Computed values

* bare Cu(111), reaction [C6H5S]* + HfCl4 → Cl* + [C6H5S]HfCl3 at a full inhibitor layer of benzenethiol (bound by PhSH → C6H5S* + ½ H2; 5.4 per nm²), 1.48 nm² cell, gas at 10 Pa: transition-state theory on r2SCAN+rVV10 (remark: not checked against measurements; from a constrained structure, not a true saddle; the top may be a constrained point on the way into the layer; with estimated vibrations) log10 of the net rate per site in s⁻¹, ignoring competing reactions (150 °C) -14.2, log10 of the net rate per site in s⁻¹, ignoring competing reactions (250 °C) -11.5, log10 of the net rate per site in s⁻¹, ignoring competing reactions (350 °C) -9.6
* amorphous HfO$_{2}$ with 6.7 OH/nm², reaction O-H* + Hf(MeCp)2Me2 → O-Hf(MeCp)2Me* + CH4 (Hf(MeCp)2Me2 = dimethylbis(methylcyclopentadienyl)hafnium) at a full inhibitor layer of acetylacetone (enol) (bound by Hacac + OH* → C5H7O2* + H2O; 3.3 per nm²), less one molecule per cell,, 1.19 nm² cell, gas at 10 Pa: transition-state theory on HSE06-D3(BJ)//r2SCAN+rVV10 (remark: not checked against measurements; a surface atom is drawn up, over an unknown barrier; an unconfirmed saddle; one patch of a glass that a learned potential made; with estimated vibrations) log10 of the net rate per site in s⁻¹, ignoring competing reactions (150 °C) -16.6, log10 of the net rate per site in s⁻¹, ignoring competing reactions (250 °C) -14.0, log10 of the net rate per site in s⁻¹, ignoring competing reactions (350 °C) -12.3
* Ru(0001) (clean surface), reaction Ru(tmm)(CO)3 → Ru(tmm)(CO)2* + CO* (Ru(tmm)(CO)3 = tricarbonyl(trimethylenemethane)ruthenium) at a full inhibitor layer of butyltrihydroxysilane (bound by Si(nBu)(OH)3 → SiC4H11O3* + ½ H2; 5.1 per nm²), less one molecule per cell,, 1.57 nm² cell, gas at 10 Pa: transition-state theory on rev-vdW-DF2//r2SCAN+rVV10 (remark: not checked against measurements; from a constrained structure, not a true saddle; the reference layer relaxed to a lower form; the top may be a constrained point on the way into the layer; with estimated vibrations) log10 of the rate constant of the reaction from the adsorbed state in s⁻¹ (250 °C) -0.9
* Co(0001) (clean surface), H2O adsorbed on a full inhibitor layer of acetylacetone (enol) (bound by Hacac → C5H7O2* + ½ H2; 2.7 per nm²), 1.47 nm² cell: transition-state theory on rev-vdW-DF2//r2SCAN+rVV10 (remark: r2SCAN+rVV10 missed its lab check on layers' densities and losses) Arrhenius activation energy of molecular desorption (250 °C) 0.19 eV, log10 of the rate constant of molecular desorption in s⁻¹ (150 °C) 12.0, log10 of the rate constant of molecular desorption in s⁻¹ (250 °C) 12.5, log10 of the rate constant of molecular desorption in s⁻¹ (350 °C) 12.8, log10 of the rate constant of molecular desorption in s⁻¹ (450 °C) 12.9